formula  symmetry  system  method  remark  formation energy from the elements [eV/atom]
Ta6Nb5  C2/m  -  vdW-DF3-opt1  doubtful: it includes the strain energy of another functional's geometry  0.00
tetragonal Ag1 V1 Zr1  #129  -  r2SCAN+SOC  doubtful: it includes the strain energy of another functional's geometry  0.00
monoclinic Re1 S4 Se2 W2  #8  freestanding sheet, 1 layer  rVV10  -  -0.48
monoclinic Re1 S2 Se2 W1  #8  freestanding sheet, 1 layer  r2SCAN+D3(BJ)  -  -0.45